Simulation summary

Task: estimate the PBE0-D3(BJ) result for the gas-phase reaction TaF4Cl → TaF3Cl + F.
Answer: interatomic distance from tantalum to the fluorine atom of the leaving ligand in the reactant 1.872 angstrom, total bond order to the leaving ligand (Wiberg-Mayer analysis) 0.81, compliance-based force constant of the bond that breaks 449 N/m, total Bader charge of the departing ligand in the reactant complex -0.67 e and bond snapping energy (electronic, unrelaxed fragments) 645 kJ/mol